DFT results

Within DFT-PBE, SnSi3 (space group P-4m2) (-1% biaxial strain in the (110) plane) (remark: doubtful: the gap is so narrow that the bands may be inverted) is found to have a harmonic average of the effective mass of holes over crystal directions of 0.153 m_0. Within DFT-PBEsol, SnSi₂O₆ (space group C2) (under uniaxial strain of +3% in the [100] direction) is found to have an a of 9.477 angstrom, a cell length b of 4.840 angstrom, a lattice parameter c of 5.619 angstrom, a density ρ of 3.491 g/cc, a mean nearest-neighbour distance of 1.660 angstrom and a minimum distance from O to its nearest neighbors of 1.621 angstrom.